Calculated properties

Q: What does r2SCAN give for ordered KCaAs0.5P0.5 in #99?
A: The calculated band gap E_g is 2.03 eV.